SnSb3 (Pmm2), As substituting for Sb (next to 2 Sb and 4 Sn), 1 in 24
functional: SCAN+rVV10
remark: doubtful: it includes the strain energy of another functional's geometry
substitution energy E_sub: 0.49 eV

Ca₂AsH (P4/nmm, tetragonal), (100) surface plane, 8.7 Å thick film
functional: MACE-MPA-0 (machine-learned potential)
E_surf: 0.62 J m⁻²

Zr3IrNi2Zn3 (P-62m), (10-10) surface, 6.1 Å film
functional: vdW-DF2
workfunction: 4.04 eV

Ta₂WAl (P4/mmm, tetragonal), (110) surface plane, 4.7 Å thick film
functional: vdW-DF3-opt2
remark: doubtful: it includes the strain energy of another functional's geometry
E_surf: 2.29 J m⁻²

Ti₂V₃Mo₂ (C2/m, monoclinic)
functional: GGA-PBEsol
computed band gap Eg: 0.00 eV

Y4Co4InGa (P4/m)
functional: HSE06
remark: doubtful: it relaxed to a cell whose proportions differ from the given one's by over 8%
average volume per atom: 20.9 Å³/atom

Pb₄SSeTe₂ (R3̄m, rhombohedral)
functional: GW (G₀W₀@r²SCAN)
computed largest energy gap near the Fermi level: 0.813 eV
computed electronic gap between occupied and empty levels: 0.813 eV

Pb₂SnS₃ (Pmmn, orthorhombic)
functional: r²SCAN
average volume per atom: 26.6 Å³/atom

Hf₄Fe, (100)-cut slab, thickness ≈ 12 Å, Zr substituted for the outermost Hf
functional: r²SCAN
DOS within ~0.2 eV of EF: 0.937 states/eV per atom

α-magnesium sesquicarbide, (001) surface plane, 7.4 Å thick film
functional: HSE06
average nearest-neighbor distance: 1.646 Å
height difference between the highest and lowest nuclei in the film: 5.571 Å
minimum distance between any two atoms: 1.317 Å

pilsenite (Bi₄Te₃), Pb(Bi) center (6-fold site), substituted fraction x = 1/16
functional: r²SCAN
unit cell dimension a: 4.459 Å
unit cell dimension c: 43.78 Å
doped-site bond distance d_avg, averaged over the 6 nearest neighbours: 3.236 Å
per-atom volume change ΔV/V0: -0.132 %

PdNi₂Si₂ (P4/mbm, tetragonal), V(Ni)⁰ center, 30-site supercell
functional: LDA
DOS within ~0.4 eV of EF: 0.205 states/eV per atom

TiNbC (R3m, rhombohedral), (112̄0) surface plane, 4.6 Å thick film
functional: r²SCAN
average nearest-neighbor distance: 2.053 Å
height difference between the highest and lowest nuclei in the film: 3.045 Å
minimum distance between any two atoms: 2.020 Å

SrHf₇C₈ (P4/mmm, tetragonal), pair in the far arrangement
functional: GGA-PBEsol
remark: doubtful
defect–defect interaction energy (negative if attractive): 0.323 eV

AuAg₄ (I4/mmm, tetragonal)
functional: r²SCAN
enthalpy of formation: -0.03 eV per atom

Pb₂AlTaO₆ (R3̄, rhombohedral), Zn(Al) center, substituted fraction x = 1/4
functional: HSE06
computed largest energy gap near the Fermi level: 3.743 eV
computed electronic gap between occupied and empty levels: 0.000 eV